Calculated properties

Al2GaIr6Zn3 (Cmmm, orthorhombic)
functional: LDA
theoretical band gap: 0.00 eV